DFT results

## MgSn4 (I4/mmm)
r2SCAN results
interband ε2 (3 eV): 19
interband ε2 (5 eV): 4.3

## Cs2CuMnI6 (I4/mmm)
r²SCAN+U+rVV10 results
nearest neighbours (Cu–I): 2.67 Å
nearest neighbours (Mn–I): 2.73 Å
nearest neighbours (Cs–I): 3.99 Å

## La-Mg-In-Sn compound LaMg₂InSn (I4mm), 119Sn Mössbauer effect
r2SCAN results
isomer shift against CaSnO3 or SnO2 (Sn): 1.85 mm/s
quadrupole splitting (Sn): -0.87 mm/s
field gradient Vzz (Sn): 10.5 ×10²¹ V/m²
field gradient's asymmetry (Sn): 0.00

## ordered W₀.₅Mo₀.₅Mn₂ (F4̄3m)
r2SCAN results
remark: metallic, and in good metals electrons carry most of the heat
bulk over shear modulus: 1.37
longitudinal sound speed: 5.03 km/s
transverse sound speed: 3.06 km/s
mean sound speed: 3.38 km/s
Debye temperature: 422 K
minimum lattice thermal conductivity: 1.1 W/(m K)

## AlAsS₄ (P4̄2c)
r²SCAN+rVV10 results
electron mass (in the ab plane): 1.7 m_e
electron mass (along c): 0.97 m_e

## La-Au-Zn compound La₆Au₂Zn (Immm)
r2SCAN results
plasma frequency: 1.94 eV
rms Fermi velocity: 1.92 ×10⁵ m/s
resistivity times mean free path: 26.9 ×10⁻¹⁶ Ω m²
lowest plasma frequency: 1.77 eV
highest plasma frequency: 2.10 eV
resistivity times mean free path along best axis: 23.2 ×10⁻¹⁶ Ω m²

## Y-Rh-Pd-In compound Y₂Rh₃PdIn₂ (P3m1)
r2SCAN results
shear modulus: 39.5 GPa
Young's modulus: 107 GPa
Poisson ratio: 0.35
density: 8.74 g/cm³
hydrostatic bulk modulus: 119 GPa
universal anisotropy index: 0.10

## Ti3PdN (I4/mcm)
r2SCAN results
shear modulus: 94.9 GPa
Young's modulus: 245 GPa
Poisson ratio: 0.29
density: 6.42 g/cm³
hydrostatic bulk modulus: 195 GPa
universal anisotropy index: 0.15